DFT results

Calculations on the (11-20) surface of Ba5Sr2 (space group R-3m) (6.8 Å film) with hybrid DFT (HSE06) (remark: doubtful: it includes the strain energy of another functional's geometry) yield a γ_surf of 0.30 J m⁻².
Calculations on the (110) surface of Co3Ga2 (space group P4/mmm) (4.0 Å film) with DFT (PBEsol) yield an electronic DOS in a window of about ±0.2 eV centered on the Fermi energy of 1.373 states/eV per atom, a spin polarisation in the vicinity of the Fermi level of -63.55 % and a highest spin moment of any atom of 1.834 μB.
Calculations on Ba2SrLaRuZnO8 (space group Amm2) with hybrid DFT (HSE06) yield a computed energy band gap of 2.49 eV.
Calculations on a neutral zinc vacancy (VZn) (next to 4 Pt and 4 Zn) in Zn5Pt5La2 (space group Pmmm, no. 47) (periodic cell with 24 atoms) with AM05 yield an electronic DOS in a window of about ±0.4 eV centered on the Fermi energy of 0.451 states/eV per atom.
With DFT (PBEsol), we obtain for a (100) surface slab of AgTiZr (t ≈ 9 Å, outermost Ag atoms replaced with Cu) a work function φ of 3.64 eV.
With DFT (PBEsol), we obtain for hafnium incorporated on the gold sublattice (HfAu) in alpha-AuTi (1-in-16 replacement) a ΔE_sub of 1.43 eV.
Calculations on Rb3TeF (space group Pm-3m, no. 221) with DD-PBE0 yield a computed largest energy gap near the Fermi level of 3.957 eV and a computed HOMO-LUMO energy gap ΔE_HL of 3.957 eV.
With DFT (r2SCAN), we obtain for a neutral germanium antisite on the molybdenum site (GeMo) (site 2 of 3) in Mo5Nb6Ge (space group C2/m, no. 12) (24-atom supercell, referenced to the pure elements) a formation energy E_f of -0.14 eV.